{"compound": "TaMo₃Si₂Ge₆", "space_group": "Pm, monoclinic", "system": "neutral antisite tantalum on the molybdenum sublattice (next to 5 Ge and 4 Si), simulation box of 24 atoms", "method": "DFT-r2SCAN", "density of states within about 0.4 eV of the Fermi level [states/eV per atom]": 0.270}
{"compound": "Ra2SrPo3", "space_group": "P-3m1", "system": "(10-10) surface, 4.4 Å film", "method": "DFT-HSE06", "calculated smallest direct gap [eV]": 0.652}
{"compound": "CaZn₃F₈", "space_group": "Cm, monoclinic", "system": "neutral fluorine monovacancy (site 4 of 8), 36-atom supercell, elemental reference states", "method": "DFT-r2SCAN", "defect formation energy [eV]": 6.0}
{"compound": "BaZnIn", "space_group": "C2/m", "system": "(010) surface, 7.5 Å film", "method": "DFT-r2SCAN", "work function [eV]": 2.9}
{"compound": "WSn₃S₄Se₄", "space_group": "Cm, monoclinic", "method": "r2SCAN-L", "density of states within about 0.4 eV of the Fermi level [states/eV per atom]": 0.380}
{"compound": "Co₄InS₈", "space_group": "F-43m, cubic", "method": "DFT-PBEsol", "energy of formation [eV per atom]": -0.5}
{"compound": "ScAl₂Si", "space_group": "P4/mmm, tetragonal", "system": "substitutional germanium on the aluminum site, 1 out of 16", "method": "MACE-MPA-0 (machine-learned potential)", "substitution energy [eV]": 0.2}
{"compound": "ScInF₄", "space_group": "P-1, triclinic", "system": "substitutional titanium on the scandium site, 1 out of 6", "method": "DFT-HSE06", "calculated widest gap near the Fermi level [eV]": 3.311, "calculated gap between filled and empty levels [eV]": 3.311, "net spin moment of the cell [μB]": 1, "largest spin moment on one atom [μB]": 0.768}